DFT results

DD-PBE0 on HSE06 geometries run on corundum (Al2O3), Ge_Al-O_i pair, charge 0, spin 1/2, about C1 symmetry (remark: this charge is never the stable one) finished: total spin-up minus spin-down population of the Al atoms = -0.02 electrons, total spin-up minus spin-down population of the Ge atoms = -0.01 electrons, total spin-up minus spin-down population of the O atoms = 1.02 electrons